DFT results

With rev-vdW-DF2, we obtain for NH2 on Rh(111) with 11.9 preadsorbed F atoms per nm² (1.01 nm² cell) (remark: the layer rearranges into a higher form than its reference, and a lower one may exist) a d(N_ads–Rh_surf), shortest of 1.99 Å and a d(N–H) in the adsorbate of 1.04 Å.